First-principles data

[r2SCAN+rVV10] I4/mmm barium orthostannate (001)/P42/mnm magnesium fluoride (100) interface: work of interfacial separation = 0.256 J/m2, shortest interatomic distance across the interface = 2.77 Å, dipole potential step across the interface = -0.188 eV
[dielectric-dependent PBE0] amorphous Al0.9B0.1O1.5 on GaN (remark: a learned potential made the glass): computed band gap of the dielectric = 7.37 eV
[r2SCAN+rVV10 with HSE06 band edges] P63/mmc tungsten diselenide (0001) on top of I-42d copper indium diselenide (101): hole barrier from the film into the substrate = 0.503 eV, electron barrier from the substrate into the film = 1.18 eV
[r2SCAN+rVV10 with HSE06 band edges] Fm-3m Co2FeAl(111) on R-3c alumina(0001) (remark: this method failed a lab check: a barrier's change between two metals on one substrate): electron Schottky barrier = 4.46 eV, hole Schottky barrier = 3.74 eV
[r2SCAN+rVV10 with HSE06 band edges] Fm-3m lead sulfide (100) on top of I4/mmm Ca4P2O(001): hole barrier from the film into the substrate = 0.768 eV, electron barrier from the substrate into the film = -0.824 eV
[r2SCAN+rVV10] Ia-3 Y2O3(110) on F-43m InAs(110): work of interfacial separation = 0.617 J/m2, shortest interatomic distance across the interface = 2.15 Å, dipole potential step across the interface = -1.48 eV
[r²SCAN] Y6Al2N (space group Fm-3m): incompressibility = 64 GPa
[r2SCAN+rVV10 with HSE06 band edges] R-3m PtCoO2(0001) on I41/amd BaCu2O2(100) (remark: this method failed a lab check: a barrier's change between two metals on one substrate): electron Schottky barrier = 1.15 eV, hole Schottky barrier = 1.44 eV